Calculated properties

1. a-InGaZnO4 at a low density of 5.24 g/cm³, O atom (bonded to 2 In and 1 Zn; 2.73 Å from the defect) at interstitial H (charge -1; as H on metal; nearest metals Zn at 1.6 Å, Zn at 2.6 Å, Ga at 2.7 Å, Zn at 3.1 Å and In at 3.1 Å): HSE06 on r²SCAN geometries (remark: such values missed their lab check; a learned potential made the glass; usually not the lowest form at this charge) ¹⁷O quadrupolar coupling constant C_Q 5.84 MHz
2. H-terminated Si(111) with one H per top-layer Si atom, etch step (*Si)SiF3 + HF(g) → *SiH + SiF4(g) (HF breaking the last Si-Si back bond), cell area 1.15 nm²: HSE06-D3(BJ)//r²SCAN+rVV10 (remark: r2SCAN+rVV10 missed its lab check on barriers) activation energy from the adsorbed state 1.63 eV, energy of the transition state relative to the isolated reactants 1.44 eV, reverse activation energy from the adsorbed products 2.58 eV
3. shorted metal-ferroelectric-metal structure of Pca2_1 Hf0.5Zr0.5O2(001) with W(110) as top and bottom electrodes, 8 cation planes thick, ordered alloy, bcc W strained to fit the film, single domain, polarization counted from cubic fluorite, with Si in place of all the outermost cations at its top interface, polarized toward the top interface: TASK on r²SCAN+rVV10 geometries (remark: not checked against measurements) electron barrier shift ΔΦ_e at the upper interface (nonstoichiometric minus stoichiometric) -0.76 eV
4. free pair of neutral beryllium and aluminum atoms, lowest-energy electronic solution found: scalar-relativistic r²SCAN highest occupied molecular orbital energy at a separation of 0.6 Å -5.51 eV, highest occupied molecular orbital energy at a separation of 0.7 Å -5.29 eV, highest occupied molecular orbital energy at a separation of 0.8 Å -5.16 eV, highest occupied molecular orbital energy at a separation of 0.9 Å -5.09 eV, highest occupied molecular orbital energy at a separation of 1 Å -5.06 eV, highest occupied molecular orbital energy at a separation of 1.1 Å -5.05 eV
5. CO on an initially clean (111) surface of Cu2O, molecular adsorption, coverage 0.81 nm⁻²: rev-vdW-DF2//r²SCAN+rVV10 (remark: distant slab atoms move, so it may depend on the cell's size; the surface is metastable, as it has a lower form) adsorption energy (negative if bound) -1.47 eV
6. polar orthorhombic (Pca21) ZrO2 with Ca on 3.12% of the cation sites and Mo on 3.12% of the cation sites, stress-free, one quasi-random Zr30CaMoO64 cell, single domain, axis 1 the long one and 3 along the polarization as counted from fluorite: LDA (remark: not checked against measurements) e33 -1.84 C m⁻², e31 -1.53 C m⁻², e32 -1.78 C m⁻², e15 -0.20 C m⁻², e24 0.81 C m⁻²
7. gas-phase ligand exchange Ni(CH2CHCH2)Cp + Al(CH3)3 → Ni(CH2CHCH2)(CH3) + Al(CH3)2Cp: r²SCAN-D4//ωB97X-D3(BJ) (remark: not checked against measurements) ΔH_TS (298 K, singlet, step 1 of 2, vs. separated reactants) 36.6 kJ mol⁻¹
8. gaseous Ir(acac)2⁺, triplet, cation of: bis(acetylacetonato)iridium: B2GP-PLYP-D3(BJ)//ωB97X-D3(BJ) (remark: the singlet is spin-contaminated, so the true gap is probably about twice this) singlet–triplet electronic energy gap (E_S − E_T) 0.20 eV
9. free-standing (110) slab of polar orthorhombic (Pca21) Hf0.5Zr0.5O2 with 8 cation layers, polarization along c, alternating Hf and Zr planes, 3 O per 37 Å² cell on each surface replaced by 2 F each: r²SCAN on r²SCAN+rVV10 geometries (remark: not checked against measurements; it may have no barrier to the lower form; only metastable) surface energy γ (mean of both faces, relative to the crystal and free HF and H2O at 0 K) -1.10 J/m², relative energy ΔE with the bulk m-phase (P21/c) and isolated HF and H2O at 0 K as reference states -259.5 meV per cation, surface reaction energy for HF on the bare film, per O swapped for 2 F with H2O eliminated (negative if downhill) -2.159 eV, absolute difference in E_vac between the top and bottom surfaces 0.00 eV
10. β-Ga2O3 (C2/m), vacancy of Ga, charge -1, spin 1, on the Ga site with 4 O at a mean 1.84 Å, about C2h symmetry, nucleus: Ga with 6 O at 1.97 to 2.03 Å, part of the defect, 3.72 Å from the atom with the most spin: PBEsol on HSE06 geometries (remark: the isotropic part lacks core polarization) isotropic hf interaction constant a of ⁶⁹Ga -10.7 MHz, axial hyperfine coupling constant b of ⁶⁹Ga (with A∥ = a + 2b) 0.33 MHz
11. the reaction AlH3(N(CH3)3)* → AlH3* + N(CH3)3* on Al/Ni-terminated NiAl(110) precovered with 1.2 acac per nm², 1.64 nm² cell, acac: acetylacetonate: harmonic transition-state theory on rev-vdW-DF2 (remark: this method missed its lab check on clean surfaces' barriers; only an estimate, as no saddle converged; may be too fast, as any rise to the separated fragments isn't counted) log10 of the forward rate constant in s⁻¹ at 200 °C 6.2, log10 of the forward rate constant in s⁻¹ at 300 °C 7.5, log10 of the forward rate constant in s⁻¹ at 400 °C 8.4, log10(s_r) at 300 °C, with s_r the reactive sticking coefficient without blocking by the layer 0.0
12. a-Al2O3 with an OH site density of 7.2 sites/nm², reaction PH2(tBu) → PH(tBu)* + H* (PH2(tBu) = (tert-butyl)phosphine), A = 1.11 nm², P = 10 Pa: transition-state theory on ωB97M-V//r²SCAN+rVV10 (remark: r2SCAN+rVV10 missed its lab check on sticking probabilities; one patch of a glass that a learned potential made; the product can fall back, so it assumes a further step that takes 1 s; the slab has a lower form; with estimated vibrations) lg(r_net / s⁻¹) per site, competing pathways excluded, T = 150 °C -28.9, lg(r_net / s⁻¹) per site, competing pathways excluded, T = 250 °C -25.9, lg(r_net / s⁻¹) per site, competing pathways excluded, T = 350 °C -23.9, lg(r_net / s⁻¹) per site, competing pathways excluded, T = 450 °C -22.4